formula  case  functional  remark  result
a-HfO2 slab with 6.7 surface OH per nm²  trimethylgallium adsorbed on a full inhibitor layer of (dimethylamino)trimethylsilane (bound by SiMe3(NMe2) + H* → SiC3H9* + C2H7N; 2.5 per nm²), less one molecule per cell,, cell footprint 1.19 nm², gas pressure set to 10 Pa  transition-state theory on optB88-vdW//r2SCAN+rVV10  not checked against measurements; one patch of a glass that a learned potential made; with estimated vibrations  common logarithm of the fraction of sites occupied by the intact molecule at equilibrium at 250 °C, disregarding reactions -4.7
Cu(111) (clean surface)  reaction MoO2(acac)2 → MoO2(acac)* + acac* (MoO2(acac)2 = bis(acetylacetonato)dioxomolybdenum), cell footprint 1.48 nm², gas pressure set to 10 Pa  transition-state theory on rev-vdW-DF2//r2SCAN+rVV10  this method missed its lab check on sticking probabilities; a higher saddle may lie on the way; crowded by its periodic images; the saddle may be that of another motion; with estimated vibrations  decadic logarithm of the rate coefficient in s⁻¹ for reaction out of the adsorbed state at 250 °C -2.2
W(110) (clean surface)  ZrCl4 adsorbed on a full inhibitor layer of aniline (bound by aniline → C6H6N* + ½ H2; 2.7 per nm²), less one molecule per cell,, cell footprint 1.48 nm²  r2SCAN+rVV10  not checked against measurements  non-dissociative adsorption energy (negative if bound) -3.05 eV
NH2-functionalized α-cristobalite SiO2(101) (4.9 groups nm⁻²)  reaction Mo(CO)6 → Mo(CO)5* + CO, cell footprint 1.63 nm², gas pressure set to 10 Pa  transition-state theory on rev-vdW-DF2//r2SCAN+rVV10  this method missed its lab check on sticking probabilities; the slab has a lower form; the surface is metastable, as it has a lower form  Arrhenius Ea of the reaction from the adsorbed state at 250 °C 1.07 eV; decadic logarithm of the rate coefficient in s⁻¹ for reaction out of the adsorbed state at 250 °C 2.4; base-10 logarithm of the reverse rate coefficient in s⁻¹ at 250 °C 6.5; log10 of the probability of reaction per gas-surface collision at 250 °C -11.7
bare Ru(0001)  reaction Ru(EtCp)(dmpd) → C14H19Ru* + H* (by C-H scission; Ru(EtCp)(dmpd) = (2,4-dimethylpentadienyl)(ethylcyclopentadienyl)ruthenium) at a full inhibitor layer of ethanol (bound by EtOH → C2H5O* + ½ H2; 5.7 per nm²), 1.57 nm² cell, gas at 10 Pa  transition-state theory on r2SCAN+rVV10  not checked against measurements; an unconfirmed saddle; assumes that the H is carried off; the inhibitors move aside, over an unknown barrier; with estimated vibrations  log10 of the net turnover frequency in s⁻¹ at 150 °C, neglecting competing reactions -12.2; log10 of the net turnover frequency in s⁻¹ at 250 °C, neglecting competing reactions -10.1; log10 of the net turnover frequency in s⁻¹ at 350 °C, neglecting competing reactions -8.6
clean TiN(100)  reaction [C2H6N]* + Mo(cht)(CO)3 → [C2H6N]Mo(cht)(CO)2* + CO (Mo(cht)(CO)3 = tricarbonyl(cycloheptatriene)molybdenum) at a full inhibitor layer of bis(dimethylamino)dimethylsilane (bound by SiMe2(NMe2)2 → SiC4H12N* + C2H6N*; 1.1 per nm²), cell footprint 1.78 nm², gas pressure set to 10 Pa  transition-state theory on r2SCAN+rVV10  not checked against measurements; a spectator ligand has slipped on or left its metal; from a constrained structure, not a true saddle; the true top may be higher; with estimated vibrations  log10 of the prefactor of the reaction from the adsorbed state in s⁻¹ at 250 °C 13.1